{"formula": "C6H4CuN6O4", "sg": "#12", "xc": "r²SCAN+rVV10 shifted to the HSE06 gap", "photon energy hν at the 1 per micron onset of direct absorption [eV]": 3.72, "calculated onset–gap separation (E_onset − E_gap) [eV]": 0.03, "photon energy hν at the 10 per micron onset of direct absorption [eV]": 3.72, "direct absorption coefficient at 589 nm [per μm]": 0.00, "ideal solar cell efficiency η (thickness L = 0.5 μm, direct absorption) [%]": 0.4}
{"formula": "C12H30N8O6Pt", "sg": "#2", "xc": "r²SCAN+rVV10 shifted to the HSE06 gap", "photon energy hν at the 1 per micron onset of direct absorption [eV]": 3.73, "calculated onset–gap separation (E_onset − E_gap) [eV]": 0.12, "photon energy hν at the 10 per micron onset of direct absorption [eV]": 3.74, "direct absorption coefficient at 589 nm [per μm]": 0.00, "ideal solar cell efficiency η (thickness L = 0.5 μm, direct absorption) [%]": 0.4}
{"formula": "NaYO2", "sg": "C2/c", "xc": "r²SCAN shifted to the HSE06 gap", "photon energy hν at the 1 per micron onset of direct absorption [eV]": 5.98, "calculated onset–gap separation (E_onset − E_gap) [eV]": 0.02, "photon energy hν at the 10 per micron onset of direct absorption [eV]": 6.33, "direct absorption coefficient at 589 nm [per μm]": 0.00, "ideal solar cell efficiency η (thickness L = 0.5 μm, direct absorption) [%]": 0.0}
{"formula": "KIn2NpI6", "sg": "#146", "xc": "r²SCAN+rVV10 shifted to the HSE06 gap", "photon energy hν at the 1 per micron onset of direct absorption [eV]": 3.63, "calculated onset–gap separation (E_onset − E_gap) [eV]": 0.73, "photon energy hν at the 10 per micron onset of direct absorption [eV]": 4.09, "direct absorption coefficient at 589 nm [per μm]": 0.00, "ideal solar cell efficiency η (thickness L = 0.5 μm, direct absorption) [%]": 1.4}
{"formula": "Tl3Zn2SnF9", "sg": "#164", "xc": "r²SCAN shifted to the HSE06 gap", "photon energy hν at the 1 per micron onset of direct absorption [eV]": 3.91, "calculated onset–gap separation (E_onset − E_gap) [eV]": 0.01, "photon energy hν at the 10 per micron onset of direct absorption [eV]": 4.23, "direct absorption coefficient at 589 nm [per μm]": 0.00, "ideal solar cell efficiency η (thickness L = 0.5 μm, direct absorption) [%]": 0.1}
{"formula": "C12H12CdCl2N2O2", "sg": "#2", "xc": "r²SCAN+rVV10 shifted to the HSE06 gap", "photon energy hν at the 1 per micron onset of direct absorption [eV]": 3.89, "calculated onset–gap separation (E_onset − E_gap) [eV]": 0.25, "photon energy hν at the 10 per micron onset of direct absorption [eV]": 3.91, "direct absorption coefficient at 589 nm [per μm]": 0.00, "ideal solar cell efficiency η (thickness L = 0.5 μm, direct absorption) [%]": 0.1}
{"formula": "Ba4OI6", "sg": "#186", "xc": "r²SCAN+rVV10 shifted to the HSE06 gap", "photon energy hν at the 1 per micron onset of direct absorption [eV]": 5.09, "calculated onset–gap separation (E_onset − E_gap) [eV]": 0.10, "photon energy hν at the 10 per micron onset of direct absorption [eV]": 5.42, "direct absorption coefficient at 589 nm [per μm]": 0.00, "ideal solar cell efficiency η (thickness L = 0.5 μm, direct absorption) [%]": 0.0}
{"formula": "MnScF5", "sg": "#15", "xc": "r²SCAN+U shifted to the HSE06 gap", "photon energy hν at the 1 per micron onset of direct absorption [eV]": 5.93, "calculated onset–gap separation (E_onset − E_gap) [eV]": 0.08, "photon energy hν at the 10 per micron onset of direct absorption [eV]": 6.04, "direct absorption coefficient at 589 nm [per μm]": 0.00, "ideal solar cell efficiency η (thickness L = 0.5 μm, direct absorption) [%]": 0.0}
{"formula": "NbO2F", "sg": "Imma", "xc": "r²SCAN shifted to the HSE06 gap", "photon energy hν at the 1 per micron onset of direct absorption [eV]": 3.61, "calculated onset–gap separation (E_onset − E_gap) [eV]": 0.12, "photon energy hν at the 10 per micron onset of direct absorption [eV]": 4.09, "direct absorption coefficient at 589 nm [per μm]": 0.00, "ideal solar cell efficiency η (thickness L = 0.5 μm, direct absorption) [%]": 0.8}
{"formula": "NiGeF6", "sg": "#163", "xc": "r²SCAN+U shifted to the HSE06 gap", "photon energy hν at the 1 per micron onset of direct absorption [eV]": 6.51, "calculated onset–gap separation (E_onset − E_gap) [eV]": 0.17, "photon energy hν at the 10 per micron onset of direct absorption [eV]": 7.81, "direct absorption coefficient at 589 nm [per μm]": 0.00, "ideal solar cell efficiency η (thickness L = 0.5 μm, direct absorption) [%]": 0.0}
{"formula": "Cs2I3O8(IO3)", "sg": "P63", "xc": "r²SCAN shifted to the HSE06 gap", "photon energy hν at the 1 per micron onset of direct absorption [eV]": 4.27, "calculated onset–gap separation (E_onset − E_gap) [eV]": 0.05, "photon energy hν at the 10 per micron onset of direct absorption [eV]": 4.78, "direct absorption coefficient at 589 nm [per μm]": 0.00, "ideal solar cell efficiency η (thickness L = 0.5 μm, direct absorption) [%]": 0.0}
{"formula": "Ti3W(PO4)6", "sg": "#146", "xc": "r²SCAN shifted to the HSE06 gap", "photon energy hν at the 1 per micron onset of direct absorption [eV]": 3.99, "calculated onset–gap separation (E_onset − E_gap) [eV]": 0.04, "photon energy hν at the 10 per micron onset of direct absorption [eV]": 4.33, "direct absorption coefficient at 589 nm [per μm]": 0.00, "ideal solar cell efficiency η (thickness L = 0.5 μm, direct absorption) [%]": 0.0}